Simulation summary

Task: estimate the DFT (PBEsol) result for MgNb2O6 in P21/c (remark: doubtful).
Answer: hole mass (harmonic mean over directions) 3.668 m_e

Q: What does hybrid DFT (HSE06) give for ordered Cs3TeSe0.5S0.5 in P3, #143?
A: The computed band gap is 2.50 eV.

Task: estimate the r2SCAN+rVV10 result for La2NiZn intermetallic in Fm-3m, #225 (in the unit cell of Y2NiZn).
Answer: computed band gap 0.00 eV

Task: estimate the PET-OMat-S (machine-learned potential) result for In3Al2N4As in R3m, #160 ((10-10)-plane biaxial strain: -2%).
Answer: volume 15.7 Å³/atom

Task: estimate the hybrid DFT (HSE06) result for Zn2Zr3O8 (zinc zirconium oxide) in C2/m, #12.
Answer: volume 12.8 Å³/atom

Q: What does DFT (r2SCAN) give for Ca2ScAg3 intermetallic in P4/mmm, #123?
A: The resistivity times mean free path, ρλ (along c) is 15.06 10⁻¹⁶ Ω m².

Task: estimate the DFT (PBEsol) result for CsLi2TeI in I4mm, #107.
Answer: density 4.113 g/cm³, mean distance to the nearest neighbour 2.968 Å, lattice constant a 4.623 Å, lattice constant c 15.16 Å and mean distance from the I site to its 4 nearest neighbours 2.884 Å

Task: estimate the DFT (PBEsol) result for Pb2SnS3 (lead tin sulfide) in Imm2, #44.
Answer: lowest optical phonon at the zone centre (negative if imaginary) 38.74 cm⁻¹

Q: What does r2SCAN+rVV10 give for ScTiPt2 intermetallic in P4/mmm, #123?
A: The density of states within about 0.2 eV of the Fermi level is 0.838 states/eV per atom and the mean Fermi velocity is 4.036 10⁵ m/s.

Task: estimate the DFT (r2SCAN) result for CaFeO4 in I41/a.
Answer: net moment 0.00 μB/atom

Q: What does hybrid DFT (HSE06) give for CaYCuZn intermetallic in F-43m, #216?
A: The bulk modulus is 49 GPa.

Task: estimate the r2SCAN+rVV10 result for SnBi2Se2Te2 in R3m (-0.8% biaxial strain in the (0001) plane).
Answer: volume 31.1 Å³/atom

Task: estimate the HSE06+D3 result for YFI2 in P6_3/mmc, #194.
Answer: computed smallest direct gap 3.614 eV

Task: estimate the DFT (r2SCAN) result for KSr2O6I in R-3, #148 ((11-20)-plane biaxial strain: -0.75%).
Answer: static permittivity 9.9

Q: What does DFT (r2SCAN) give for W4AlGe in I422 (on the lattice of Ta4AlGe)?
A: The lowest optical phonon at the zone centre (negative if imaginary) is 72.78 cm⁻¹.

Q: What does MACE-MPA-0 (machine-learned potential) give for Ag2Zn intermetallic in I4/mmm, #139 ((100)-plane biaxial strain: +2.4%) (remark: doubtful: it relaxed to a cell whose proportions differ from the given one's by over 8%)?
A: The energy relative to the unstrained cell is 4.520 meV/atom and the mean in-plane stress, positive in tension is 1.651 GPa.